Simulation summary

Ti2S (Pnma) was studied in r²SCAN, where its number of 3d electrons per titanium atom in filled states equals 3.1, its centroid of the occupied Ti 3d PDOS (EF = 0) equals -1.85 eV, its number of 3p electrons per sulfur atom in filled states equals 4.5 and its centroid of the occupied S 3p PDOS (EF = 0) equals -6.15 eV.

Within r2SCAN+rVV10, Bi2Se2S (R-3m) is found to have an electron band mass of 0.18 m_e.

Within r²SCAN, La2Zn3In2 (C2/m) is found to have a number of 5s electrons per indium atom in filled states of 1.3, a centroid of the occupied In 5s PDOS (EF = 0) of -5.41 eV, a number of 5p electrons per indium atom in filled states of 2.6 and a centroid of the occupied In 5p PDOS (EF = 0) of -2.00 eV.

BaSrAg2 (Fm-3m) was studied in r²SCAN, where its shear modulus equals 13.3 GPa, its Young's modulus equals 34.4 GPa, its Poisson's coefficient ν equals 0.30, its crystallographic density Dx equals 5.73 g/cc, its bulk modulus −V(∂P/∂V) equals 28.1 GPa and its elastic anisotropy index Aᵁ equals 0.00.